First-principles data

Formula  Space group  Case  Method  Specific surface energy [J/m2]
Ba2Cu2O3  C2/m  (001) facet  r²SCAN  0.6